First-principles data

a single Au adatom on Al(111) under 1.5% of biaxial tension
functional: transition-state theory on RPBE with r2SCAN+rVV10's prefactor
remark: not checked against measurements; only a scale, as the barrier is under 3 kT
rate per path of hopping in the easiest direction (250 °C): 1.1e+11 s⁻¹
rate per path of hopping in the easiest direction (400 °C): 1.9e+11 s⁻¹